[RPBE on rescaled rev-vdW-DF2 geometries] F-doped Mo(111) (one substitutional dopant, site 0.7 Å below the surface), fluorine relaxes away from the ideal site (remark: the same calculation in rev-vdW-DF2 missed its lab check on pure metals): F_Mo defect formation energy with chemical potentials fixed by gas-phase HF minus ½ H₂ for F and the elemental solid for Mo = 0.18 eV, segregation energy relative to the equivalent site 5.2 Å below the surface (negative if this site is favored) = -3.96 eV
[r2SCAN on r2SCAN+rVV10 geometries] silylated SiO₂ (α-cristobalite, (101) face) with 2.4 –OSi(CH₃)₃ and 2.4 residual OH per nm², surface C atom (bonded to 3 H, and to C of the adsorbate; 0.1 Å below the adsorbate-free surface's top heavy atom) beside reacted MeCHO (turned into C3H7O (with CH3 from the slab, on Si)), areal coverage of 0.61 per square nanometer (remark: one of several forms of this termination; other products may be lower): ground-state Bader charge of C = -0.01 e, Bader charge on C in the core-hole state, including the charge of the hole = -1.09 e
[r2SCAN+rVV10 in VASP] pseudomorphic Os film on the bare W-terminated WC(0001) surface (remark: this method missed its lab check on wetting): monolayer binding energy per adatom, relative to atoms in vacuum, for the first ML (> 0 if bound) = 8.57 eV
[rev-vdW-DF2] Ru(chd)(CO)3 adsorbed on Ru(0001) precovered with 7.5 NH per nm², 1.59 nm² cell, chd: 1,3-cyclohexadiene: shortest adsorbate-surface Ru-Ru bond length = 2.72 Å, shortest adsorbate-to-substrate C–Ru bond distance = 1.97 Å, shortest adsorbate-to-substrate O–Ru bond distance = 2.21 Å, r_max(Ru–C), adsorbate-internal bonds = 2.25 Å, r_max(C–C), adsorbate-internal bonds = 1.54 Å, r_max(C–O), adsorbate-internal bonds = 1.26 Å
[r2SCAN+rVV10] a shorted capacitor of wurtzite Al0.67Sc0.33N (0001) between Al(111) electrodes, 8 cation planes thick, ordered alloy with zigzag chains of the rarer cation, fcc Al strained to fit the film, abrupt single-domain model, with 1 N added for each outermost cation at its top interface, polarized toward the top interface, planes counted from the interface that the polarization points away from (remark: not checked against measurements; an electrode reconstructed): out-of-plane polar shift between the cation and anion sublattices at cation layer 1 = 0.46 Å, out-of-plane polar shift between the cation and anion sublattices at cation layer 2 = 0.48 Å, out-of-plane polar shift between the cation and anion sublattices at cation layer 3 = 0.49 Å, out-of-plane polar shift between the cation and anion sublattices at cation layer 4 = 0.48 Å, out-of-plane polar shift between the cation and anion sublattices at cation layer 5 = 0.48 Å, out-of-plane polar shift between the cation and anion sublattices at cation layer 6 = 0.48 Å
[r2SCAN-D4//ωB97X-D3(BJ)] gas-phase dissociative ionization e⁻ + CrO2HEt → Cr(O)HEt⁺ (rearranged) + O + 2 e⁻ (remark: not checked against measurements; the double hybrid and the other functionals disagree): 0 K thermochemical threshold energy = 12.44 eV
[HSE06 on r2SCAN geometries] amorphous 3:1:1 indium-gallium-zinc oxide, Zn atom (neighbours O at 1.92, 1.98 and 2.00 Å; H at 1.68 Å; nearest metal In at 2.79 Å; 1.68 Å from the defect) at interstitial H (charge -1; as H on metal; nearest metals Zn at 1.7 Å, In at 1.9 Å, Zn at 2.5 Å, Ga at 3.0 Å and In at 3.1 Å) (remark: such values missed their lab check; a learned potential made the glass; usually not the lowest form at this charge; the sign means little, as η is near 1): ⁶⁷Zn NMR quadrupolar coupling parameter C_Q = -12.6 MHz, EFG tensor asymmetry = 0.99
[optB88-vdW//r2SCAN+rVV10] a-HfO₂ with a surface OH coverage of 6.7 per nm², HfI4 adsorbed on a full inhibitor layer of ethanol (bound by EtOH + OH* → C2H5O* + H2O; 5.9 per nm²), less one molecule per cell,, 1.19 nm² supercell (remark: not checked against measurements; one patch of a glass that a learned potential made): adsorption energy for molecular (undissociated) adsorption, negative if favourable = -0.99 eV
[LDA on r2SCAN+rVV10 geometries] unsupported (111) nanosheet comprising 5 cationic layers of orthorhombic Pca21-Hf₀.₅Zr₀.₅O₂, polar axis c, Hf and Zr in alternate planes, in-plane lattice relaxed, with areas as cut, bare (remark: not checked against measurements; includes the effect of the field from its faces' net charge): surface excess energy per unit area relative to the parent crystal, averaged over both sides = 1.510 J m⁻², energy difference E − Em (m: bulk monoclinic P21/c phase) = 471.1 meV per cation
[r2SCAN molecular dynamics] SiC (P6₃mc), PKA on the Si sublattice, polytype 4H, site: one of the inequivalent positions, coordination: 4 C, cell: 192 atoms at 0 K, recoil direction: [-0.2 -0.8 1 0.35], angle to bonded-neighbor direction: 54°, impact parameter: 0.7 Å to Si lying 4.3 Å ahead: greatest distance of the primary recoil atom from its original site for an initial kinetic energy of 35.7 eV = 2.93 Å, greatest distance of the primary recoil atom from its original site for an initial kinetic energy of 42.8 eV = 3.08 Å, greatest distance of the primary recoil atom from its original site for an initial kinetic energy of 51.4 eV = 3.22 Å, greatest distance of the primary recoil atom from its original site for an initial kinetic energy of 61.6 eV = 3.35 Å, greatest distance of the primary recoil atom from its original site for an initial kinetic energy of 67.5 eV = 4.66 Å, greatest distance of the primary recoil atom from its original site for an initial kinetic energy of 74 eV = 4.69 Å
[ωB97M-V//ωB97X-D3(BJ)] the gas-phase dissociative ionization e⁻ + B(vinyl)3 → B(vinyl)2⁺ + C2H3 + 2 e⁻ (remark: not checked against measurements): 0 K thermochemical threshold energy = 10.77 eV
[r2SCAN] an extra In atom in porous organosilicate glass (SiCOH) with two methyl groups to three Si, charge +2, Fermi level at mid-gap, mean over cells' lowest sites (remark: not checked against measurements; the glass is a bond-switching model): formation energy with μ_In = E(bulk In) = 4.74 eV, E_sol (ref. free In atom) = 2.35 eV